First-principles data

r2SCAN gives In3GaAs2Bi2 [Pmm2, #25] (same cell size and shape as In3GaAs2Sb2) a calculated band gap of 0.00 eV.